We ran r2SCAN on NiAs-type AlP in P63/mmc and found that its shear modulus G is 57 GPa and its Young's modulus is 146 GPa.
We ran r2SCAN+rVV10 on HgZnGeS$_{4}$ in I$\bar{4}$, #82 and found that its shear modulus G is 21 GPa and its Young's modulus is 55 GPa.
We ran r2SCAN+U on Cu2Ta4O11 in C2 and found that its shear modulus G is 42 GPa and its Young's modulus is 118 GPa.
When NaNbSb$_{2}$O$_{6}$ in Pa$\bar{3}$, #205 is calculated with r2SCAN+U, the shear modulus G is 36 GPa and the Young's modulus is 91 GPa.
When PbLaBi$_{3}$Nb$_{2}$O$_{11}$Te in P2$_{1}$, #4 is calculated with r2SCAN, the shear modulus G is 42 GPa and the Young's modulus is 105 GPa.
We ran r2SCAN+U on CuZnO$_{2}$ in C2, #5 and found that its shear modulus G is 48 GPa and its Young's modulus is 129 GPa.
We ran r2SCAN on W$_{5}$Mo$_{4}$Re$_{3}$C$_{12}$ in P$\bar{6}$, #174 and found that its shear modulus G is 298 GPa and its Young's modulus is 718 GPa.
When CsRb$_{2}$Ta$_{3}$O$_{6}$(BO$_{3}$)$_{2}$ in Amm2, #38 is calculated with r2SCAN, the shear modulus G is 81 GPa and the Young's modulus is 208 GPa.
We ran r2SCAN+rVV10 on TiRuP in P-62m and found that its shear modulus G is 112 GPa and its Young's modulus is 292 GPa.
We ran PBEsol on Fe$_{3}$NiP$_{10}$S$_{2}$ in P$\bar{1}$, #2 and found that its shear modulus G is 116 GPa and its Young's modulus is 278 GPa.
When Hf4Ti2RhIr5Bi2Sb4 in P21/m is calculated with r2SCAN, the shear modulus G is 38 GPa and the Young's modulus is 104 GPa.
We ran PBEsol on Ir4BeSi2 in Pnma and found that its shear modulus G is 114 GPa and its Young's modulus is 302 GPa.
When MgNb2O4 in Pnnm is calculated with r2SCAN, the shear modulus G is 123 GPa and the Young's modulus is 301 GPa.
When KTa(BO$_{3}$)$_{2}$ in R$\bar{3}$, #148 is calculated with r2SCAN, the shear modulus G is 37 GPa and the Young's modulus is 92 GPa.
We ran r2SCAN+rVV10 on Li$_{2}$Be$_{5}$P$_{4}$ in P$\bar{4}$2m, #111 and found that its shear modulus G is 51 GPa and its Young's modulus is 125 GPa.
We ran r2SCAN on MgCd2As2 in I41/acd and found that its shear modulus G is 23 GPa and its Young's modulus is 61 GPa.
We ran r2SCAN+rVV10 on Ba$_{2}$ZrTe$_{2}$Se$_{2}$ in Pbam, #55 and found that its shear modulus G is 22 GPa and its Young's modulus is 55 GPa.
When YCBr in C2/m, #12 is calculated with r2SCAN+D4, the shear modulus G is 16 GPa and the Young's modulus is 40 GPa.
When La$_{2}$CuAlO$_{6}$ in R$\bar{3}$, #148 is calculated with r2SCAN+U, the shear modulus G is 83 GPa and the Young's modulus is 217 GPa.
When Cs3RbSnO4 in P21/c is calculated with r2SCAN, the shear modulus G is 10 GPa and the Young's modulus is 28 GPa.
We ran r2SCAN on Sc$_{4}$C$_{3}$ in I$\bar{4}$3d, #220 and found that its shear modulus G is 70 GPa and its Young's modulus is 176 GPa.
When lithium telluride in P4/nmm, #129 is calculated with r2SCAN, the shear modulus G is 15 GPa and the Young's modulus is 38 GPa.
When Ni$_{2}$Cu$_{5}$Be in P4/mmm, #123 is calculated with r2SCAN, the shear modulus G is 70 GPa and the Young's modulus is 185 GPa.
We ran r2SCAN+rVV10 on Ru$_{2}$GaGe in Fm$\bar{3}$m, #225 and found that its shear modulus G is 93 GPa and its Young's modulus is 246 GPa.